1. 3C-SiC [F-43m], nearest-neighbor H_i–P_Si pair, 3C polytype, charge +1, spin 1/2, about C3v symmetry, nucleus: Si with 4 C at 1.87 to 1.92 Å, 3.15 Å from the atom with the most spin, mean of 6 alike: PBEsol on HSE06 geometries (remark: this charge is never the stable one; the isotropic part lacks core polarization) isotropic HFCC of ²⁹Si -5.52 MHz, axial component b of the ²⁹Si hyperfine tensor (A∥ = a + 2b) -1.43 MHz